MgY3Pd2CuAl2 [No. 38], neutral Mg-on-Al antisite defect, supercell size: 36 atoms | r2SCAN meta-GGA | density of states within about 0.4 eV of the Fermi level: 0.593 states/eV per atom
Mg3Ir2CuIn3 [No. 189], (10-10) surface plane, 6.6 Å thin film | r2SCAN+D3(BJ)-ATM | work function: 4.06 eV
Ga4NP2As [Pmm2], neutral Ga vacancy (next to 4 P), 32-atom cell, from the pure elements | mBEEF (remark: doubtful: it includes the strain energy of another functional's geometry) | formation energy: 4.44 eV
Sr4SnP [No. 123], (101) surface plane, 17.4 Å thin film | WC (remark: doubtful: it includes the strain energy of another functional's geometry) | surface energy: 0.45 J/m²
YSc4N5 [No. 166], O-for-N substitution (site 1 of 3), 1 out of 15 | GGA-PBEsol | calculated gap between filled and empty levels: 0.000 eV
Zr4NiP [No. 124] | GGA-PBEsol | density of states within about 0.4 eV of the Fermi level: 0.919 states/eV per atom
monoclinic KLuW, neutral K self-interstitial, pure-element reservoirs, 24-atom supercell | r2SCAN meta-GGA | formation energy: 2.43 eV
chalcopyrite magnesium silicon arsenide [No. 122], Co-for-Si substitution, 1 out of 10 | PBEsol+DMFT | largest lasting moment of a d shell in the paramagnet: 0.920 μB | largest instantaneous moment of a d shell: 1.657 μB
Co2Pt2Ni3 [No. 160] | r2SCAN meta-GGA | density of states within about 0.4 eV of the Fermi level: 1.002 states/eV per atom | spin polarisation near the Fermi level: -70.22 % | largest spin moment on one atom: 2.019 μB
BaNi4O8 [No. 166], Sn-for-Ni substitution (site 1 of 2), 1 out of 8 | PBEsol+DMFT | largest lasting moment of a d shell in the paramagnet: 0.980 μB | largest instantaneous moment of a d shell: 1.369 μB
Zr3NiCu2Al3 [No. 157], neutral Cu self-interstitial, supercell size: 27 atoms | r2SCAN+SOC | density of states within about 0.4 eV of the Fermi level: 0.509 states/eV per atom
HfPt6Ag [No. 123], neutral Pt vacancy defect (next to 4 Ag and 8 Pt), pure-element reservoirs, 32-atom supercell | HSE06 hybrid DFT (remark: doubtful: it includes the strain energy of another functional's geometry) | formation energy: 1.62 eV
ZrTaV4 [No. 216], neutral vanadium vacancy defect, supercell size: 24 atoms | r2SCAN meta-GGA | density of states within about 0.4 eV of the Fermi level: 1.402 states/eV per atom
HfTi5C3N3 [No. 99], neutral Hf vacancy defect, supercell size: 48 atoms | r2SCAN+SOC | density of states within about 0.4 eV of the Fermi level: 0.263 states/eV per atom
CaPtAl [No. 129], Hf-for-Ca substitution, 1 out of 8 | HSEsol | density of states within about 0.4 eV of the Fermi level: 0.404 states/eV per atom
Ga6AlP5As2 [No. 8], neutral P vacancy defect (site 5 of 5), supercell size: 42 atoms | PBEsol+D3(BJ) | net spin moment of the cell: 0.907 μB | largest spin moment on one atom: 0.111 μB
Na3GaF6 (sodium hexafluorogallate) [No. 148], neutral F self-interstitial, pure-element reservoirs, 30-atom supercell | r2SCAN meta-GGA | formation energy: 0.70 eV
YAg4Al8 [No. 12], neutral Ag-on-Al antisite defect (12-fold site), pure-element reservoirs, 26-atom supercell | GGA-PBEsol | formation energy: -0.47 eV
MgLa2 [No. 63], (100) surface plane, 5.7 Å thin film | GGA-PBEsol | surface energy: 0.88 J/m²
Sc2GeTe [No. 194], (11-20) surface plane, 4.0 Å thin film | GGA-PBEsol | ionization potential: 4.60 eV
SrGa6 [No. 125], (101) surface plane, 9.5 Å thin film | r2SCAN meta-GGA (remark: doubtful: the cells may differ in a second way, such as a distortion that only some of them made, so their differences needn't come from the stated change) | work function: 3.83 eV
BaMgAg [No. 139], (100) surface plane, 4.7 Å thin film | r2SCAN+SOC | density of states within about 0.2 eV of the Fermi level: 0.711 states/eV per atom
LuNbO4 [C2/m], (001) surface, 6.7 Å film | r2SCAN meta-GGA | ionization potential: 7.53 eV
Ca2Rh3As [R-3m] | GGA-PBEsol | density of states within about 0.4 eV of the Fermi level: 0.551 states/eV per atom